Simulation summary

formula & space group & system & method & remark & formation energy [eV] \\
\hline
Mg2Ni3As & R-3m & neutral As-on-Ni antisite, 24-atom cell, from the pure elements & r²SCAN-L & doubtful: it includes the strain energy of another functional's geometry & 1.4 \\